DFT results

polar o-phase (Pca21) Hf0.5Zr0.5O2(001) with RuAl(110) top and bottom contacts shorted together, 8 cation planes thick, ordered alloy, CsCl-type RuAl strained to fit the film, abrupt single-domain model, polarization counted from cubic fluorite, with 1/2 H added for each outermost cation at its top interface, polarized away from the top interface, at the interface that the polarization points away from by r2SCAN+rVV10 (remark: not checked against measurements) => areal density of contacts between hafnium in the film and aluminum in the electrode 5.0 per nm², smallest interatomic separation between film-side Hf and electrode-side Al 3.18 Å, mean contact distance between the film's hafnium and the electrode's aluminum atoms 3.31 Å